Simulation summary

[r2SCAN+rVV10] wurtzite GaN with Zr on 6.25% of the cation sites and compensating vacancies on 2.08% of the cation sites, stress-free, one quasi-random Ga44Zr3N48 cell, uniform polarization reversal through the layered hexagonal structure (remark: not checked against measurements): polarization reversal barrier = 380.7 meV per formula unit, energy of the switched state referenced to the as-built state, dopants staying on the same sites = 2.0 meV per formula unit, half the switched polarization along c = 127.9 μC cm⁻²
[PBEsol ΔSCF on r2SCAN+rVV10 geometries] clean (0001)-oriented α-Al₂O₃ surface, O atom (bonded to H and C; donating an H bond to O) of intact adsorbed hexafluoroacetylacetone (enol), at a coverage of 0.73/nm² (remark: not checked against measurements; at best metastable, as a reacted form is lower; a bond of the surface opens): core-level O 1s binding-energy shift (relative to O bonded to H and C in gaseous Hhfac) = -1.71 eV
[r2SCAN-D4//ωB97X-D3(BJ)] the gas-phase dissociative electron attachment e⁻ + HfCp2H2 → HfCp2H + H⁻ (remark: not checked against measurements): E_th (thermochemical, 0 K) = 2.37 eV
[DFT-r2SCAN] threefold-coordinated C atom with one dangling bond and three Si neighbours, near the interface between SiO₂ and the polar (0001) and (000-1) faces of 4H-SiC (model no. 4), 0.8 Å into the 4H-SiC from interface 2, the C face, (000-1), of 4H-SiC against SiO2, total charge 0, reaction: C• + H2 → C-H + H (remark: one path at one site in one model; the products have a lower arrangement; the same calculation in HSE06 missed its lab check): reverse energy barrier = 0.44 eV
[ωB97M-V//r2SCAN+rVV10] F-terminated m-HfO₂(1̄11) (18.3 F nm⁻²), ligand transfer F* + AlH(CH3)2 → H* + AlF(CH3)2, which hands H to a top Hf atom (originally bonded to 5 F and 3 O), periodic surface cell, 1.31 nm² in area (remark: not checked against measurements; the starting site has a lower form; the surface is metastable, as it has a lower form): energy of adsorption before the reaction step (negative if bound) = -1.74 eV
[PW6B95-D3(BJ)//ωB97X-D3(BJ)] addition RuOF₄(g) + NH₃(g) → Ru(NH₂)(OH)F₄(g) (remark: not checked against measurements; spin-contaminated): ΔH_rxn at 298 K = -19.8 kJ mol⁻¹
[r2SCAN with HSE06 band edges + a hydrogenic model with r2SCAN's band mass] ordered Ge₀.₂₅Si₀.₇₅ (No. 115), Alᵢ, ordered alloy (remark: a lower state may be missing; this method missed its lab check): (+/0) defect level above the top of the valence band = 0.90 eV, (+/0) defect level below the bottom of the conduction band = 0.03 eV
[HSE06 on r2SCAN geometries] amorphous oxide with a metal composition of In:Ga:Zn = 1:1:4, Zn atom (bonded to 4 O; 3.90 Å from the defect) at an O vacancy (charge 0; the missing O was bonded to 4 Zn; nearest metals Zn at 1.7 Å, Zn at 1.8 Å, Zn at 2.0 Å, Zn at 2.1 Å and Zn at 2.8 Å) (remark: such values missed their lab check; a learned potential made the glass; the sign means little, as η is near 1): ⁶⁷Zn quadrupolar coupling constant C_Q = 14.3 MHz
[LDA on r2SCAN+rVV10 geometries] freestanding Hf₀.₅Zr₀.₅O₂ membrane with (100) faces and 6 cation layers, derived from the monoclinic P21/c polymorph, layered Hf/Zr ordering, 4 adsorbed H₂O per face, 27 Å² surface cell (remark: not checked against measurements): relative energy (references: bulk monoclinic P21/c and free H₂O, 0 K) = -479.1 meV per cation
[PBEsol ΔSCF on r2SCAN+rVV10 geometries] a-SiO₂ (4.1 OH/nm²), N atom (bonded to 2 C and Zr; one of 3 alike) of intact adsorbed Zr(NMe2)4, at a coverage of 0.69/nm² (remark: its lab check passed, but had no case like this; one small patch, and a learned potential made the glass; the surface is metastable, as it has a lower form; at best metastable, as a reacted form is lower): N 1s binding energy (referenced to the vacuum level of the adsorbate-free surface, calibrated to one measured line) = 402.95 eV
[transition-state theory on HSE06-D3(BJ)//r2SCAN+rVV10] β-Si3N4(0001) with 6.0 OH and 6.0 NH per nm², carrying the product of O-H* + MoO2(acac)2 → O-MoO2(acac)* + Hacac, reaction MoO2(acac)* + H2 → MoHO(OH)(acac)*, lateral cell area 1.50 nm², under 10 Pa of gas (remark: not checked against measurements; the product can fall back, so it assumes a further step that takes 1 s; the slab has a lower form; with estimated vibrations): base-10 logarithm of the per-site net rate in s⁻¹ at 150 °C, assuming no competing reactions = -16.5, base-10 logarithm of the per-site net rate in s⁻¹ at 250 °C, assuming no competing reactions = -14.8, base-10 logarithm of the per-site net rate in s⁻¹ at 350 °C, assuming no competing reactions = -14.3, base-10 logarithm of the per-site net rate in s⁻¹ at 450 °C, assuming no competing reactions = -14.0
[a collision-limit estimate on ωB97M-V//PBE0-D3(BJ)] gas-phase reaction GeMe3F → GeMe2F + Me (remark: not checked against measurements): common logarithm of an upper bound on the high-pressure-limit rate constant in s⁻¹ at 200 °C = -18.6, common logarithm of an upper bound on the high-pressure-limit rate constant in s⁻¹ at 300 °C = -12.1, common logarithm of an upper bound on the high-pressure-limit rate constant in s⁻¹ at 400 °C = -7.5
[r2SCAN ΔSCF on r2SCAN+rVV10 geometries] Ir(111) slab with a p(2×2) array of O adatoms in threefold fcc positions (¼ monolayer), C atom (bonded to 3 H and Si; one of 3 alike) of intact adsorbed SiMe3(NMe2), at a coverage of 0.98/nm² (remark: its lab check passed, but had no case like this; at best metastable, as a reacted form is lower): binding energy of the C 1s photoemission line (zero at the Fermi level, calibrated using one measured line) = 283.79 eV
[DD-PBE0] interstitial H in amorphous In-Ga-Zn-O with an In:Ga:Zn atomic ratio of 2:1:2 (remark: a learned potential made the glass; not checked against measurements; only 4 of 28 sites gave a value; in r2SCAN it would probably ionise first at some sites; a larger cell would probably lower r2SCAN's barrier at most sites): σ_sites of the minimum single-hop barrier for H moving from a metal to a hydroxyl, q = -1 = 0.22 eV
[DFT (LDA)] Ti/C co-substituted wurtzite Al₀.₇₅Sc₀.₂₅N (8.33% of cation sites Ti, 8.33% of anion sites C), zero stress, one Al₃₂Sc₁₂Ti₄C₄N₄₄ special quasirandom structure (SQS): longitudinal bulk acoustic wave velocity along the c axis, open circuit = 8.61 km s⁻¹
[RPBE on rescaled rev-vdW-DF2 geometries] W in place of one Si atom 1.5 Å below the Si-terminated IrSi(011) surface, axes b < a < c (remark: the same calculation in rev-vdW-DF2 missed its lab check on pure metals; a whole plane shifted sideways, so it may depend on the slab's size; reference state: a whole plane shifted sideways, so it may depend on the slab's size): energy change on moving the impurity to this site from an equivalent site 4.5 Å below the surface = -0.03 eV